crystal	space group	system	functional	remark	result
HfTi2SnS8	C2/m	Sb substituting for S (next to 1 Hf and 2 Ti), 1 in 32	r2SCAN+rVV10	-	density of states within about 0.4 eV of the Fermi level 0.316 states/eV per atom
trigonal Ba3CaRh2O9	P-3m1	substitutional nickel impurity at the rhodium site (NiRh), 1 of 4 replaced	HSEsol	-	density of states within about 0.4 eV of the Fermi level 0.106 states/eV per atom; spin polarisation near the Fermi level -99.97 %; net spin moment of the cell 7 μB; largest spin moment on one atom 1.365 μB
monoclinic Y2Cu2Ge	C2/m	-	r²SCAN	-	density of states within about 0.4 eV of the Fermi level 0.587 states/eV per atom
tetragonal Ca2InBi5	I4/mmm	-	r²SCAN	-	density of states within about 0.4 eV of the Fermi level 0.470 states/eV per atom
hexagonal LaCo3Ga2	P6/mmm	substitutional zinc impurity at the gallium site (ZnGa), 1 of 12 replaced	r²SCAN	-	density of states within about 0.4 eV of the Fermi level 0.693 states/eV per atom; spin polarisation near the Fermi level -40.03 %; net spin moment of the cell 18.69 μB; largest spin moment on one atom 1.737 μB
cubic ScTiMn4	F-43m	-	SCAN	doubtful	density of states within about 0.4 eV of the Fermi level 0.754 states/eV per atom; spin polarisation near the Fermi level 10.02 %; largest spin moment on one atom 1.293 μB
Rh3Co7	Cm	Ru substituting for Rh (next to 10 Co and 2 Rh), 1 in 9	r2SCAN+rVV10	-	density of states within about 0.4 eV of the Fermi level 0.860 states/eV per atom; spin polarisation near the Fermi level -52.59 %; net spin moment of the cell 46.25 μB; largest spin moment on one atom 2.064 μB
orthorhombic ordered Hf0.6Ti0.4C	Immm	neutral missing hafnium atom (VHf) (site 2 of 2), periodic cell with 30 atoms	HSE03	-	density of states within about 0.4 eV of the Fermi level 0.223 states/eV per atom
monoclinic Ru2O5	C2/m	neutral missing ruthenium atom (VRu), periodic cell with 28 atoms	GGA-PBEsol	-	density of states within about 0.4 eV of the Fermi level 0.570 states/eV per atom
L21 TiCo2Al	-	substitutional vanadium impurity at the titanium site, 1 of 8 replaced	r²SCAN	-	density of states within about 0.4 eV of the Fermi level 0.351 states/eV per atom; spin polarisation near the Fermi level 86.21 %; net spin moment of the cell 9 μB; largest spin moment on one atom 0.874 μB
monoclinic Ti2NbMo3	C2	substitutional hafnium impurity at the molybdenum site (HfMo) (next to 6 Mo, 4 Nb and 4 Ti), 1 of 12 replaced	r²SCAN	-	density of states within about 0.4 eV of the Fermi level 0.982 states/eV per atom
monoclinic MnFe2Pt2Ni	P2/m	substitutional silver impurity at the platinum site (AgPt), 1 of 16 replaced	SOGGA11	-	density of states within about 0.4 eV of the Fermi level 1.053 states/eV per atom; net spin moment of the cell 0.005 μB; largest spin moment on one atom 3.604 μB